Computed values

Ge1 Pd1 Zr1 (space group Pnma, #62), (001) face, 7.7 Å slab by GGA-PBEsol => surface energy σ 2.33 J m⁻²
Cu1 Nb1 Pt1 Rh1 (space group I-4m2, #119), (100) face, 3.9 Å slab by r²SCAN => surface energy σ 2.49 J m⁻²
Ge1 La1 Mg2 Sn1 (space group I4mm, #107), (100) face, 13.2 Å slab by DFT-LDA (remark: doubtful: it includes the strain energy of another functional's geometry) => surface energy σ 1.12 J m⁻²
Rh8 Ta1 (space group I4/mmm, #139), (110) face, 11.4 Å slab by GGA-PBEsol => surface energy σ 2.65 J m⁻²
Al1 Ca1 Pt1 (space group P-62m, #189), (10-10) face, 17.8 Å slab by vdW-DF-C09 (remark: doubtful: it includes the strain energy of another functional's geometry) => surface energy σ 1.40 J m⁻²
As1 Bi1 In2 (space group I-42d, #122), (110) face, 4.6 Å slab by sX-LDA (remark: doubtful: it includes the strain energy of another functional's geometry) => surface energy σ 0.41 J m⁻²
Sc3ZnN (space group Cmcm), (110) surface, 6.3 Å film by r²SCAN => surface energy σ 1.47 J m⁻²
Al1 Pd2 (space group Pnma, #62), (001) face, 7.8 Å slab by MEAM (force field) => surface energy σ 1.63 J m⁻²
I1 S2 Sb1 Sr1 (space group P2₁/m, #11), (110) face, 16.8 Å slab by r²SCAN+SOC (remark: doubtful: it includes the strain energy of another functional's geometry) => surface energy σ 0.14 J m⁻²
Ge1 Mn2 (space group P6₃/mmc, #194), (10-10) face, 14.2 Å slab by SevenNet-0 (machine-learned potential) => surface energy σ 1.45 J m⁻²
Cd1 Hg2 S5 Zn2 (space group R3m, #160), (11-20) face, 4.0 Å slab by GGA-PBEsol => surface energy σ 0.26 J m⁻²
Ge1 In2 Te1 (space group I-42d, #122), (110) face, 6.8 Å slab by HSE => surface energy σ 0.44 J m⁻²
RbHgSbSe3 (space group P21/c), (001) surface, 12.6 Å film by PBEsol+D3 (remark: doubtful: it includes the strain energy of another functional's geometry) => surface energy σ 0.56 J m⁻²
S2 Sr1 (space group C2/c, #15), (010) face, 9.0 Å slab by r²SCAN+rVV10 => surface energy σ 0.87 J m⁻²
Al1 Ca1 Ir2 Zr1 (space group I-4m2, #119), (100) face, 4.2 Å slab by MACE-MPA-0 (machine-learned potential) => surface energy σ 1.11 J m⁻²
Br6 Cs1 Mn1 Y1 (space group P312, #149), (11-20) face, 10.5 Å slab by HSE => surface energy σ 0.16 J m⁻²